At the ωB97M-V//PBE0-D3(BJ) level, the gas-phase reaction SiMe3(OCH2CF3) → SiMe3 + OCH2CF3 (remark: not checked against measurements) shows a reaction enthalpy for bond cleavage at 298 K of 505.2 kJ mol⁻¹, a Gibbs free energy of reaction at 298 K and 1 bar of 449 kJ mol⁻¹, a Gibbs free energy of reaction at 500 K and 1 bar of 409 kJ mol⁻¹ and a Gibbs free energy of reaction at 700 K and 1 bar of 369 kJ mol⁻¹. At the ωB97M-V//PBE0-D3(BJ) level, the gas-phase reaction La(Me-amd)3 → La(Me-amd)2 + Me-amd (Me-amd: N,N'-dimethylacetamidinato) (remark: not checked against measurements) shows a reaction enthalpy for bond cleavage at 298 K of 456.3 kJ mol⁻¹, a Gibbs free energy of reaction at 298 K and 1 bar of 406 kJ mol⁻¹, a Gibbs free energy of reaction at 500 K and 1 bar of 368 kJ mol⁻¹ and a Gibbs free energy of reaction at 700 K and 1 bar of 331 kJ mol⁻¹.